Simulation summary

ScRh2PtB (P4/mmm) | r2SCAN (remark: metallic, and in good metals electrons carry most of the heat) | ratio of bulk modulus to shear modulus: 2.37 | P-wave velocity VP: 5.56 km/s | sound velocity vT (shear mode): 2.89 km/s | Debye velocity: 3.24 km/s | θD: 399 K | theoretical minimum κL: 1.1 W/m-K
K2CuHCl6 (P21/c) | r²SCAN+rVV10 shifted to the HSE06 gap | computed optical absorption onset relative to Eg: 0.13 eV | absorption threshold for vertical transitions at α = 10 μm⁻¹: 2.24 eV | α_dir(589 nm): 1.4 per μm | ideal PCE at 0.5 μm absorber thickness (direct transitions only): 19.9 %
Sm(NH2SO3)3·2H2O (P-1) | r²SCAN+rVV10 (remark: 4f levels left out) | ∂Eg/∂p: 107 meV/GPa | computed volume deformation potential of the band gap aV: -3.01 eV | computed direct-gap volume deformation potential aV: -2.75 eV | bulk modulus −V(∂P/∂V): 28.2 GPa
Mg2B (R3m) | r2SCAN | average partial charge on magnesium by Bader partitioning: 0.60 e | average partial charge on boron by Bader partitioning: -1.08 e